the reaction Co(CH2CHCH)* → Co* + CH2CHCH* on Co(0001)
functional: r²SCAN+rVV10//rev-vdW-DF2
remark: the same calculation in rev-vdW-DF2 missed its lab check; the saddle has no imaginary mode on a rigid slab
transition-state energy relative to the adsorbed reactant: 0.25 eV